First-principles data

Task: estimate the BEEF-vdW on rev-vdW-DF2 geometries result for an ordered monolayer of the thiol C4H10S (R-SH → RS* + H*, R = butyl, H* on a surface anion) on bare GaN(10-10) surface (remark: this kind of calculation missed its lab check).
Answer: surface density that minimises the energy per adsorbed molecule (2.43, 3.04 and 4.06 compared) 2.43 molecules/nm²

Q: What does rev-vdW-DF2 give for an ordered monolayer of the phosphonic acid C12H27O3P (R-PO(OH)2 → RPO3H* + ½ H2, R = dodecyl) on bare θ-TaN(0001), ending in Ta (remark: this kind of calculation missed its lab check; at one density or more, a head's P has sunk onto the metal, so it's no plain phosphonate; at one density or more, a packing with broken molecules is lower, so the layer may not last; at one density or more, a proton has passed between the heads, so the equation gives their average form; at one density or more, a packing that reacted further is lower, so the layer may not last)?
A: The surface density that minimises the energy per adsorbed molecule (3.36, 3.84 and 4.48 compared) is 3.84 molecules/nm².

Q: What does r2SCAN+rVV10 on rev-vdW-DF2 geometries give for an ordered monolayer of the amine C18H39N (R-NH2 → RNH2*, R = octadecyl) on bare Pd(111) (remark: this kind of calculation missed its lab check; r2SCAN+rVV10's magnetism here may be an artefact)?
A: The surface density that minimises the energy per adsorbed molecule (3.81, 4.36 and 5.09 compared) is 3.81 molecules/nm².

Task: estimate the optB88-vdW on rev-vdW-DF2 geometries result for an ordered monolayer of the phosphonic acid C6H7O3P (R-PO(OH)2 → RPO3H* + H*, R = phenyl, H* on a surface anion) on bare tetragonal SrTiO3(001), SrO-ended (remark: this kind of calculation missed its lab check; at one density or more, protons moved, so the layer isn't quite the equation's product; at one density or more, includes a rearrangement of the surface).
Answer: surface density that minimises the energy per adsorbed molecule (2.2, 3.3 and 4.95 compared) 2.20 molecules/nm²

Task: estimate the BEEF-vdW on rev-vdW-DF2 geometries result for an ordered monolayer of the carboxylic acid C11H5F17O2 (R-COOH → RCOO* + ½ H2, R = 1H,1H,2H,2H-perfluorodecyl) on adsorbate-free Nb(110) surface (remark: this kind of calculation missed its lab check; at one density or more, a carboxylate has bent over, and binds through its carbon too).
Answer: surface density that minimises the energy per adsorbed molecule (2.61, 3.26 and 3.72 compared) 3.26 molecules/nm²

Q: What does BEEF-vdW on rev-vdW-DF2 geometries give for an ordered monolayer of the amine C10H6F17N (R-NH2 → RNH2*, R = 1H,1H,2H,2H-perfluorodecyl) on bare AlN(10-10) surface (remark: this kind of calculation missed its lab check; at one density or more, protons moved, so the layer isn't quite the equation's product)?
A: The surface density that minimises the energy per adsorbed molecule (2.16, 2.59 and 3.24 compared) is 3.24 molecules/nm².

Task: estimate the optB88-vdW on rev-vdW-DF2 geometries result for an ordered monolayer of the sulfonic acid C8H18O3S (R-SO3H → RSO3* + ½ H2, R = octyl) on adsorbate-free Ta(110) surface (remark: this kind of calculation missed its lab check).
Answer: surface density that minimises the energy per adsorbed molecule (3.72, 4.35 and 5.21 compared) 4.35 molecules/nm²

Q: What does BEEF-vdW on rev-vdW-DF2 geometries give for an ordered monolayer of the carboxylic acid C19H38O2 (R-COOH → RCOO* + H*, R = octadecyl, H* on a surface anion) on bare RuO2(110) surface (remark: this kind of calculation missed its lab check; r2SCAN+rVV10's magnetism here may be an artefact; at one density or more, not every molecule is bonded to the surface; at one density or more, protons moved, so the layer isn't quite the equation's product; at one density or more, without spin, though the layer may be magnetic)?
A: The surface density that minimises the energy per adsorbed molecule (2.55, 3.4 and 5.1 compared) is 2.55 molecules/nm².